First-principles data

Crystal, Case, Method, Remark, Result
amorphous InGaZnO_x (In/Ga/Zn molar ratio 1/3/6), "Zn atom (neighbours O at 1.88, 1.97 and 2.10 Å; H at 1.64 Å; nearest metal Zn at 2.64 Å; 1.61 Å from the defect) at an O vacancy holding one H (charge +1; as H on metal; the missing O was bonded to 1 Ga and 3 Zn; nearest metals Zn at 1.6 Å, Ga at 2.3 Å, Zn at 2.5 Å, Ga at 3.0 Å and Zn at 3.2 Å)", r²SCAN ΔSCF, "not checked against measurements; a learned potential made the glass; without the cell's charged background, about 0.2 eV higher per unit of positive charge", core-electron binding energy shift ΔCEBE of Zn 2p from the Zn mean in the defect-free film 0.27 eV
amorphous InGaZnO_x (In/Ga/Zn molar ratio 1/3/2), "Zn atom (with a share of the trapped electrons; neighbours O at 1.94, 1.98 and 2.09 Å; nearest metal In at 2.59 Å; 1.91 Å from the defect) at an O vacancy (charge 0; the missing O was bonded to 2 In, 1 Ga and 1 Zn; nearest metals In at 1.8 Å, Zn at 1.9 Å, In at 2.3 Å, Zn at 3.2 Å and Ga at 3.2 Å)", LAK ΔSCF on r²SCAN geometries, not checked against measurements; a learned potential made the glass; includes a lasting rearrangement of the glass, core-electron binding energy shift ΔCEBE of Zn 2p from the Zn mean in the defect-free film -0.42 eV
amorphous indium zinc oxide with an atomic In:Zn ratio of 1:2, "Zn atom (neighbours O at 1.97, 1.98 and 1.99 Å; H at 1.63 Å; nearest metal Zn at 2.85 Å; 1.63 Å from the defect) at an O vacancy holding one H (charge -1; as H on metal; the missing O was bonded to 5 Zn; nearest metals Zn at 1.8 Å, Zn at 1.9 Å, Zn at 2.1 Å, Zn at 2.2 Å and Zn at 2.3 Å)", LAK ΔSCF on r²SCAN geometries, "not checked against measurements; a learned potential made the glass; it may ionize in a larger cell; metals trap two of the electrons, and in HSE06 such forms are almost never as stable as charge +1; without the cell's charged background, about 0.2 eV higher per unit of positive charge", core-electron binding energy shift ΔCEBE of Zn 2p from the Zn mean in the defect-free film 0.06 eV
a-SiO₂/a-InGaZnO₄ stack (model 2), Zn atom (bonded to 4 O at 1.89 to 2.08 Å and 1 F at 2.18 Å; bonded to the added F; 6.6 Å into the amorphous InGaZnO4 from the interface) at Sn on Ga's site with added F (charge 0; 5.0 Å into the amorphous InGaZnO4 from the interface) in a stack, PBEsol ΔSCF on HSE06 geometries, atoms' shifts narrowly missed their lab check; one small model of the interface, "Zn 2p core-level shift relative to the same atom in the defect-free structure -0.24 eV; Zn 2p ΔBE, initial-state part (with defect minus without, same atom) -0.39 eV; final-state relaxation contribution to the Zn 2p BE shift vs. the same atom with no defect 0.15 eV"
amorphous In-Zn oxide (In:Zn = 1:5), "Zn atom (neighbours O at 1.97, 1.98 and 1.99 Å; H at 1.66 Å; nearest metal Zn at 2.80 Å; 1.66 Å from the defect) at interstitial H (charge -1; as H on metal; nearest metals Zn at 1.7 Å, Zn at 1.7 Å, Zn at 2.9 Å, Zn at 3.1 Å and Zn at 3.2 Å)", HSE06 ΔSCF on r²SCAN geometries, "not checked against measurements; a learned potential made the glass; usually not the lowest form at this charge; without the cell's charged background, about 0.2 eV higher per unit of positive charge", core-electron binding energy shift ΔCEBE of Zn 2p from the Zn mean in the defect-free film 0.01 eV
amorphous InGaZnO_x (In/Ga/Zn molar ratio 1/2/1), "Zn atom (neighbours O at 1.97, 1.97, 2.03 and 2.07 Å; nearest metal Ga at 2.78 Å; 2.9 Å from the defect) at interstitial H (charge +1; as a hydroxyl; nearest metals Ga at 2.5 Å, Ga at 2.5 Å, Zn at 2.9 Å, In at 3.0 Å and In at 3.9 Å)", LAK ΔSCF on r²SCAN geometries, "not checked against measurements; a learned potential made the glass; without the cell's charged background, about 0.2 eV higher per unit of positive charge", core-electron binding energy shift ΔCEBE of Zn 2p from the Zn mean in the defect-free film 0.40 eV
amorphous Al2O3 on amorphous InGaZn4O7, Zn atom (bonded to 4 O at 1.92 to 2.02 Å; 4.3 Å from the defect's centre; 5.1 Å into the amorphous InGaZn4O7 from the interface) at N on O's site with added H (charge +3; spin moment 1 μB; 5.8 Å into the amorphous InGaZn4O7 from the interface) in a stack, HSE06 ΔSCF, atoms' shifts narrowly missed their lab check; one small model of the interface; the mean of any spin-split line; includes a wider rearrangement of the stack; atoms move off their sites, Zn 2p CLS vs. mean BE inside defect-free a-InGaZn₄O₇ 0.76 eV
a-Al₂O₃/a-InGaZnO₄ stack, Zn atom (bonded to 3 O at 1.90 to 1.92 Å; 2.7 Å from the defect's centre; 1.7 Å into the amorphous InGaZnO4 from the interface) at an O vacancy with added S (charge +6; 2.3 Å into the amorphous InGaZnO4 from the interface) in a stack, HSE06 ΔSCF, atoms' shifts narrowly missed their lab check; one small model of the interface; includes a wider rearrangement of the stack; an unsure alignment; atoms move off their sites; the passivant doesn't stay bonded at the defect, Zn 2p core-level shift relative to the same atom in the defect-free structure 1.43 eV
amorphous InGaZnO_x (In/Ga/Zn molar ratio 5/1/6), "Zn atom (neighbours O at 1.97, 1.97, 1.98 and 2.01 Å; nearest metal Zn at 2.84 Å; 2.41 Å from the defect) at interstitial H (charge +1; as a hydroxyl; nearest metals Zn at 2.4 Å, In at 2.5 Å, In at 2.6 Å, In at 2.7 Å and In at 3.0 Å)", HSE06 ΔSCF on r²SCAN geometries, "not checked against measurements; a learned potential made the glass; the structure isn't a minimum in HSE06; without the cell's charged background, about 0.2 eV higher per unit of positive charge", core-electron binding energy shift ΔCEBE of Zn 2p from the Zn mean in the defect-free film 0.24 eV
amorphous InGaZnO_x (In/Ga/Zn molar ratio 2/1/2), "Zn atom (neighbours O at 1.94, 1.97, 1.98 and 2.00 Å; nearest metal Ga at 3.00 Å; 2.6 Å from the defect) at interstitial H (charge +1; as a hydroxyl; nearest metals Ga at 2.5 Å, Ga at 2.5 Å, Zn at 2.6 Å, In at 2.7 Å and In at 2.7 Å)", LAK ΔSCF on r²SCAN geometries, "not checked against measurements; a learned potential made the glass; includes a lasting rearrangement of the glass; without the cell's charged background, about 0.2 eV higher per unit of positive charge", core-electron binding energy shift ΔCEBE of Zn 2p from the Zn mean in the defect-free film -0.12 eV
amorphous InGaZnO_x (In/Ga/Zn molar ratio 1/4/1), "Zn atom (neighbours O at 2.00, 2.02, 2.04 and 2.17 Å; H at 1.67 Å; nearest metal Ga at 2.89 Å; 1.67 Å from the defect) at interstitial H (charge -1; as H on metal; nearest metals Zn at 1.7 Å, In at 1.8 Å, Ga at 2.8 Å, Ga at 2.9 Å and Ga at 3.4 Å)", HSE06 ΔSCF on r²SCAN geometries, "not checked against measurements; a learned potential made the glass; usually not the lowest form at this charge; without the cell's charged background, about 0.2 eV higher per unit of positive charge", core-electron binding energy shift ΔCEBE of Zn 2p from the Zn mean in the defect-free film -0.35 eV
amorphous In-Zn oxide (In:Zn = 1:1), "Zn atom (neighbours O at 1.95, 1.98, 2.00 and 2.07 Å; nearest metal Zn at 2.68 Å; 2.52 Å from the defect) at interstitial H (charge +1; as a hydroxyl; nearest metals Zn at 2.5 Å, Zn at 2.6 Å, Zn at 2.6 Å, In at 2.6 Å and In at 2.8 Å)", HSE06 ΔSCF on r²SCAN geometries, "not checked against measurements; a learned potential made the glass; without the cell's charged background, about 0.2 eV higher per unit of positive charge", core-electron binding energy shift ΔCEBE of Zn 2p from the Zn mean in the defect-free film 0.49 eV
amorphous In-Ga-Zn oxide (In:Ga:Zn = 1:1:4), "Zn atom (neighbours O at 1.92, 1.93, 1.99 and 2.11 Å; nearest metal Zn at 2.91 Å; 2.34 Å from the defect) at interstitial H (charge +1; as a hydroxyl; nearest metals Zn at 2.3 Å, Ga at 2.6 Å, Ga at 2.7 Å, In at 2.9 Å and Zn at 2.9 Å)", r²SCAN ΔSCF, "not checked against measurements; a learned potential made the glass; without the cell's charged background, about 0.2 eV higher per unit of positive charge", core-electron binding energy shift ΔCEBE of Zn 2p from the Zn mean in the defect-free film -0.02 eV
amorphous InGaZnO_x (In/Ga/Zn molar ratio 3/1/2), "Zn atom (with a share of the trapped electrons; neighbours O at 1.99, 2.01 and 2.08 Å; nearest metal In at 2.69 Å; 1.78 Å from the defect) at an O vacancy holding one H (charge -1; as H on metal; the missing O was bonded to 1 In and 2 Zn; nearest metals Zn at 1.8 Å, In at 1.9 Å, Zn at 1.9 Å, In at 3.1 Å and Ga at 3.5 Å)", HSE06 ΔSCF on r²SCAN geometries, "not checked against measurements; a learned potential made the glass; it may ionize in a larger cell; metals trap two of the electrons, and in HSE06 such forms are almost never as stable as charge +1; without the cell's charged background, about 0.2 eV higher per unit of positive charge", core-electron binding energy shift ΔCEBE of Zn 2p from the Zn mean in the defect-free film 0.12 eV
amorphous gallium zinc oxide with an atomic Ga:Zn ratio of 1:5, "Zn atom (with a share of the trapped electrons; neighbours O at 2.03, 2.04 and 2.08 Å; nearest metal Ga at 2.48 Å; 2.61 Å from the defect) at interstitial H (charge -1; as a hydroxyl; nearest metals Zn at 2.4 Å, Zn at 2.5 Å, Zn at 2.5 Å, Zn at 2.6 Å and Ga at 2.8 Å)", LAK ΔSCF on r²SCAN geometries, "not checked against measurements; a learned potential made the glass; metals trap two of the electrons, and in HSE06 such forms are almost never as stable as charge +1; includes a lasting rearrangement of the glass; without the cell's charged background, about 0.2 eV higher per unit of positive charge", core-electron binding energy shift ΔCEBE of Zn 2p from the Zn mean in the defect-free film 0.21 eV
amorphous Al2O3 on amorphous InGa3Zn2O8, Zn atom (bonded to 3 O at 1.97 to 2.19 Å and 1 Ga at 2.39 Å; 1.9 Å from the defect's centre; 0.2 Å into the amorphous InGa3Zn2O8 from the interface) at an O vacancy (charge 0; 0.2 Å into the amorphous InGa3Zn2O8 from the interface) in a stack, HSE06 ΔSCF, atoms' shifts narrowly missed their lab check; one small model of the interface, Zn 2p core-level shift relative to the same atom in the defect-free structure -0.21 eV